crystal, system, method, remark, shortest Al–Ni bond [angstrom], d_max(Al–Ni) [angstrom], Al–Al bond length [angstrom], length of the Al-F bond to the adsorbed species [angstrom]
bare NiAl(110) surface, "surface Al atom (bonded to 6 Ni and 2 Al, and to 2 F of the adsorbate; 0.2 Å above the adsorbate-free surface's top heavy atom) beside reacted XeF2 (split into Xe (with no bond to the surface) and 2 × F (on Al)), adsorption density 1.08 nm⁻²", r²SCAN+rVV10, other products may be lower, 2.58, 2.65, 2.81, 1.87